Computed values

Crystal & Functional & Remark & Static dielectric constant \\
\hline
amorphous Nb–Te–O (10.7 at.% Nb, 20.8 at.% Te and 68.5 at.% O) & r2SCAN meta-GGA & a learned potential made the glass & 24.972 \\